When an O atom (bonded to 3 In and 1 Ga; 3.06 Å from the defect) at interstitial H (charge -1; as a hydroxyl; nearest metals Ga at 2.4 Å, Zn at 2.5 Å, Ga at 2.8 Å, Ga at 2.9 Å and In at 3.0 Å) in amorphous 4:2:3 indium-gallium-zinc oxide is calculated with LAK on r²SCAN geometries (remark: such values missed their lab check; a learned potential made the glass; it may ionize in a larger cell; metals trap two of the electrons, and in HSE06 such forms are almost never as stable as charge +1; includes a lasting rearrangement of the glass), the quadrupole coupling C_Q of ¹⁷O is -2.13 MHz.
When a surface Ir atom (bonded to 9 Ir, and to O of the adsorbate; 1.2 Å below the adsorbate-free surface's top heavy atom; one of 2 alike) beside intact adsorbed CF3COOH on Ir(111), with a quarter layer of O in fcc hollows (2×2) (coverage 0.98 per nm²) is calculated with r²SCAN ΔSCF on r²SCAN+rVV10 geometries (remark: its lab check passed, but had no case like this; at best metastable, as a reacted form is lower; a bond of the surface opens), the core-level Ir 4f7/2 binding energy (from the Fermi level, calibrated to one measured line) is 60.69 eV, the core-level Ir 4f7/2 binding-energy shift (relative to the substrate's own line) is -0.12 eV, the initial-state part of the Ir 4f7/2 shift (relative to the substrate's own line) is -0.15 eV and the final-state (screening) part of the Ir 4f7/2 shift (relative to the substrate's own line) is 0.03 eV.
We ran r²SCAN+rVV10 on the reaction O-H* + Hf(NMe2)4 → O-Hf(NMe2)3* + HNMe2 (Hf(NMe2)4 = tetrakis(dimethylamido)hafnium) at a full inhibitor layer of bis(dimethylamino)dimethylsilane (bound by SiMe2(NMe2)2 + H* → SiC4H12N* + C2H7N; 1.8 per nm²), less one molecule per cell, on a-Al2O3 (7.2 OH/nm²) (lateral cell area: 1.11 nm²) (remark: one patch of a glass that a learned potential made; the slab has a lower form) and found that its Bader charge of the reacting O atom at the transition state is -1.48 e, its Bader charge of the reacting H atom at the transition state is 0.59 e, its Bader charge of the reacting Hf atom at the transition state is 2.50 e and its Bader charge of the reacting N atom at the transition state is -1.25 e.
We ran HSE06 on r²SCAN geometries on a Ga atom (with a share of the trapped electrons; neighbours O at 1.87, 1.90 and 1.92 Å; nearest metal Zn at 2.51 Å; 1.81 Å from the defect) at an O vacancy (charge 0; the missing O was bonded to 1 In, 1 Ga and 1 Zn; nearest metals Zn at 1.6 Å, Ga at 1.8 Å, In at 2.5 Å, Zn at 2.6 Å and In at 3.1 Å) in a-InGaZnO4 at a low density of 5.24 g/cm³ (remark: such values missed their lab check; a learned potential made the glass) and found that its quadrupole coupling C_Q of ⁷¹Ga is -14.3 MHz and its field-gradient asymmetry η is 0.59.
We ran RPBE//rev-vdW-DF2 on CCHCH2CCCHCHC(ads) → CCH2CHC(ads) + CCHCHC(ads) on Ru(0001) (remark: not checked against measurements) and found that its reaction energy (each species adsorbed separately) is -0.54 eV.
We ran ωB97M(2)//PBE0-D3(BJ) on the gas-phase reaction BiMe2(hmds) → BiMe2 + hmds (hmds: bis(trimethylsilyl)amido) (remark: not checked against measurements) and found that its bond dissociation enthalpy at 298 K is 262.3 kJ/mol.
When an N dangling bond (backed by two Si) with S in place of the N near the interface of nitrided SiO2 on Si(001) (2.0 Å into the amorphous SiO2 from interface 2) is calculated with HSE06 (remark: one site in one model; not checked against measurements), the passivation reaction energy (negative if exothermic) exchanging atoms with orthorhombic S8 and N2 molecules (Fermi level at mid-gap of Si) is -0.76 eV.
When gaseous InFCl (name: chlorofluoroindium) is calculated with ωB97M-V//ωB97X-D3(BJ), the In 5s share of the orbital emptied by vertical ionization is 49 %, the Cl 3p share of the orbital emptied by vertical ionization is 21 %, the In 5p share of the orbital emptied by vertical ionization is 14 %, the F 2p share of the orbital emptied by vertical ionization is 10 %, the share of the orbital emptied by vertical ionization that lies outside the free atoms' occupied shells is 6 % and the root-mean-square radius of the orbital emptied by vertical ionization is 1.9 Å.